formula; case; functional; remark; result
underdense amorphous InGaZnO4 of density 5.53 g/cm³; Ga atom (bonded to 4 O at 1.84 to 1.86 Å), non-defective cell, melt-quench realization 6; r2SCAN with semicore states; "such values missed their lab check; a learned potential made the glass"; quadrupole coupling C_Q of ⁷¹Ga -18.4 MHz
amorphous Ga2O3; "Ga atom (neighbours O at 1.82, 1.90, 1.99, 2.00 and 2.01 Å; nearest metal Ga at 2.89 Å; 2.43 Å from the defect) at interstitial H (charge +1; as a hydroxyl; nearest metals Ga at 2.4 Å, Ga at 2.5 Å, Ga at 2.6 Å, Ga at 2.6 Å and Ga at 2.7 Å)"; DFT (r2SCAN); "such values missed their lab check; a learned potential made the glass"; "quadrupole coupling C_Q of ⁷¹Ga -13.5 MHz; field-gradient asymmetry η 0.41"